Computed values

Compound & Symmetry & expt. & Theory & Remark & net magnetization [μB/atom] \\
\hline
Cs2Fe2O3Cl2 & R32 & - & PBE & - & 0.00 \\
TlCuSb₂Te₄ & #36 & - & PBEsol & - & 0.00 \\
CrIr₂O₆ & #136 & - & r²SCAN+U & - & 0.00 \\
AgTiF₆ & #139 & - & r2SCAN & - & 0.00 \\
SrCuN & Pnma & - & r2SCAN & - & 0.00 \\
Yb₃Fe₅O₁₂ & #230 & saturation moment per atom 0.00345 μB (garnet, 0 K) & r²SCAN+U & the magnetic order is undecided & 0.10 \\
TiMnCo3SnSb & R3m & - & r2SCAN & - & 0.72 \\
Ba₁₁Gd₄O₁₇ & #2 & - & r2SCAN & - & 0.00 \\
Pt₅HgP & #123 & - & r2SCAN & - & 0.00 \\
LiLu₂In & #225 & - & r2SCAN & - & 0.00 \\
Cu₄NiTiSe₄ & #5 & - & r²SCAN+rVV10 & - & 0.00 \\
HgFe₂NbO₆ & #71 & - & r²SCAN+U & - & 0.00 \\
GdYSe₂S & #63 & - & r²SCAN+rVV10 & - & 1.40 \\
RbMnCrS₂ & #131 & - & r2SCAN & - & 0.00 \\
LuMnAsSe & #59 & - & r2SCAN & - & 0.00 \\
K₂Fe₅S₆ & #22 & - & r2SCAN & - & 0.00 \\
Cs₂TlAgBr₆ & #225 & - & r2SCAN & - & 0.00 \\
mercury(II) metavanadate (HgV₂O₆) & #12 & - & PBE & - & 0.00 \\
K₂Li₃InTe₄ & #26 & - & HSEsol & - & 0.00 \\
VWRe₂B₄ & #25 & - & r2SCAN & - & 0.00 \\
SrCuSi & #194 & - & r2SCAN & - & 0.00 \\
Tl2AlF5 & Cmcm & - & PBE & - & 0.00 \\
CrMoO₃ & #148 & - & r²SCANh & - & 0.00 \\
RbSrF3 & Pnma & - & r2SCAN & - & 0.00 \\